DFT results

* Pt (100) [Fm-3m]/TiAl (001) [P4/mmm], coincidence cell 4: r2SCAN+rVV10 interfacial work of separation 6.39 J/m2, shortest distance across the interface 2.41 Å, CPD 1.12 eV